[r2SCAN+rVV10] NbWSe4, sheet: electron work function = 5.53 eV
[r2SCAN+SOC] GeBi2Te4, 2D slab, isotropic in-plane strain of +2% (remark: doubtful): electron work function = 5.34 eV
[PBEsol] NbTe2, 2D slab, lattice parameters set to MoTe2 values: electron work function = 4.93 eV
[HSE06] HfMoSe4, sheet, on the lattice of VMoSe4 (remark: doubtful: this k-mesh is coarse for a metal): electron work function = 5.84 eV